Simulation summary

LiF (100), ligand transfer F* + SiH4 → H* + SiH3F, which hands H to a top Li atom (originally bonded to 5 F), 1.18 nm² supercell by rev-vdW-DF2//r2SCAN+rVV10 (remark: r2SCAN+rVV10 missed its lab check on barriers; no saddle was found; the product has a lower form) -> activation barrier (from the adsorbed state) 3.43 eV, overall barrier (largest rise from any state to a later one, desorption included) 3.43 eV
gaseous HNC, name: hydrogen isocyanide by G0W0@ωB97X-D3(BJ)//ωB97X-D3(BJ) -> binding energy of occupied level 1 (counted from the highest, with levels of like energy grouped) 12.3 eV, binding energy of occupied level 2 (counted from the highest, with levels of like energy grouped) 14.1 eV
amorphous In-Ga-Zn-O (In:Ga:Zn = 3:2:1), Zn atom (bonded to 4 O; 3.56 Å from the defect) at an O vacancy (charge 0; the missing O was bonded to 3 In and 1 Zn; nearest metals In at 1.9 Å, Zn at 1.9 Å, In at 2.1 Å, In at 3.2 Å and Zn at 3.5 Å) by HSE06 on r2SCAN geometries (remark: such values missed their lab check; a learned potential made the glass; it may ionize in a larger cell) -> quadrupole coupling C_Q of ⁶⁷Zn -20.7 MHz
HF2⁻-induced splitting of InF2(H2O)-NHIn(OH)2(H2O) (InN model cluster) at its In–N bond under aqueous conditions, with 3 more explicit water molecules and 1 mol dm⁻³ etchant, entering group attaches to the metal first, not the most favourable route found by PBE0-D3(BJ)/SMD//B3LYP-D4 (remark: this method missed its lab check; the metal has fewer neighbors than in many solids, so may react far more easily than its film; the metal may hold too few waters; ωB97M-V's barriers on metals are below measured ones; forms with a further bridge, which can be much lower, were left out) -> Gibbs energy barrier at 25 °C (largest rise from the reactants or any minimum reached first) 72.8 kJ/mol
amorphous In-Ga oxide (In:Ga = 1:5), O atom (bonded to 1 In and 2 Ga; 2.92 Å from the defect) at an O vacancy (charge +2; the missing O was bonded to 1 In and 2 Ga; nearest metals Ga at 2.1 Å, Ga at 2.3 Å, In at 2.4 Å, Ga at 3.1 Å and Ga at 3.2 Å) by LAK on r2SCAN geometries (remark: such values missed their lab check; a learned potential made the glass; includes a lasting rearrangement of the glass; the sign means little, as η is near 1) -> quadrupole coupling C_Q of ¹⁷O 5.16 MHz
(100)-oriented β-ZrF4 surface, ligand transfer F* + Ga(NMe2)3 → NMe2* + GaF(NMe2)2, which hands NMe2 to a top Zr atom (originally bonded to 6 F), 1.54 nm² supercell by r2SCAN+rVV10 (remark: not checked against measurements) -> adsorption energy before reaction (negative if bound) -1.96 eV, reaction energy (from the separated reactants to the separated products) -0.11 eV, reaction energy (from the separated reactants to the adsorbed products, before desorption) -1.43 eV, desorption energy of the gaseous product 1.32 eV
SiOₓ glass (x = 1.5, simulated as Si44O66), reaction Si-O + HCl → Si-Cl + H-O of one molecule with one Si-O bond, cleavage of one 1.66 Å bond selected for a low-lying TS, attacked Si coordinated to 2 O and 2 Si, departing O to 2 Si, bond angle 145° at that O by r2SCAN+rVV10 (remark: barely checked against measurements; the glass is a bond-switching model; probably about 0.2 eV too low, to judge by coupled cluster on molecules) -> transition-state energy (relative to the free gas and the empty glass) 0.23 eV, activation barrier (from the molecule's lowest state beside the bond) 0.66 eV
non-crystalline In-Ga oxide of metal composition In:Ga = 1:2, Ga atom (bonded to 5 O; 3.85 Å from the defect) at an O vacancy with one H 4.3 Å away (charge +1; as H on metal; the missing O was bonded to 1 In and 2 Ga; the metals nearest to the vacant site are Ga at 1.9 Å, In at 2.0 Å, Ga at 2.3 Å, In at 2.9 Å and Ga at 3.5 Å) by DFT-r2SCAN (remark: not checked against measurements; a learned potential made the glass; without the cell's charged background, about 0.2 eV higher per unit of positive charge; with the core hole its sign may differ) -> initial-state Ga 1s binding-energy shift (relative to its element's mean in the defect-free film) -0.30 eV, initial-state Ga 1s binding-energy shift (relative to the same atom without the defect) -0.04 eV
monoclinic ZrO2 (P2_1/c, no. 14), Ag substitutional on Zr (AgZr), charge +2, spin 1/2, about C1 symmetry, nucleus: Zr with 7 O at 2.03 to 2.28 Å, 2.17 Å from the atom with the most spin by PBEsol on HSE06 geometries (remark: a lower, rearranged state exists; the isotropic part is numerically unsure by about 3 MHz; the isotropic part lacks core polarization) -> isotropic ⁹¹Zr hyperfine coupling a 8.62 MHz
vanadium nitride VN (P-6m2, no. 187), vacancy-mediated Mn diffusion, replacing vanadium, with a vanadium-site vacancy as its partner by DFT-r2SCAN (remark: not checked against measurements) -> solute-vacancy binding energy (positive if they attract) 0.24 eV
tetragonal SrTiO3 (I4/mcm), Au on Ti's site, charge -2, spin 1/2, about C1 symmetry, nucleus: Sr with 11 O at 2.55 to 2.91 Å, 3.4 Å from the atom with the most spin by PBEsol on HSE06 geometries (remark: this charge is never the stable one; some of the distortion may be the host's own; the isotropic part lacks core polarization) -> isotropic ⁸⁷Sr hyperfine coupling a 0.68 MHz, axial ⁸⁷Sr hyperfine coupling b (A∥ = a + 2b) -0.03 MHz
ruthenium silicide RuSi (Pm-3m, no. 221), In interstitial migration by DFT-r2SCAN -> magnetic moment of In (in the lowest state) 0 μB, relaxation volume (in the lowest state) 31.9 Å³, shortest In-Ru distance (in the lowest state) 2.65 Å, shortest In-Si distance (in the lowest state) 2.75 Å
gaseous SiH(OH)2, name: hydridodihydroxosilicon by binary-encounter-Bethe (BEB) theory on G0W0 levels//ωB97X-D3(BJ) (remark: not checked against measurements) -> electron-impact ionization rate coefficient (Maxwellian electrons, kT = 2 eV) 2.4e-16 m³/s, electron-impact ionization rate coefficient (Maxwellian electrons, kT = 3 eV) 1.6e-15 m³/s, electron-impact ionization rate coefficient (Maxwellian electrons, kT = 5 eV) 9.7e-15 m³/s, electron-impact ionization rate coefficient (Maxwellian electrons, kT = 10 eV) 5e-14 m³/s
Bi_5 cluster on a 1T-PtSe2 monolayer, unreacted with the surface by DFT-PBEsol (remark: the same calculation in r2SCAN+rVV10 missed its lab check) -> energy of the heaped or upright form less the flat-lying form -1.03 eV
zinc-blende GaAs (F-43m), Ta on Ga's site, charge +1, spin 1/2, about D2d symmetry, nucleus: Ga with 4 As at 2.45 Å, 8.02 Å from the atom with the most spin, mean of 8 alike by r2SCAN on HSE06 geometries -> net spin on the atom (in its Voronoi cell) 0.001 electrons
zinc-blende-structure ZnS(110), clean, etch step SF6(g) → F and SF5, at the surface (SF6 breaking its S-F bond), 1.22 nm² supercell by rev-vdW-DF2//r2SCAN+rVV10 (remark: not checked against measurements; other bonds change too) -> reaction energy (from the separated reactants to the product) 0.88 eV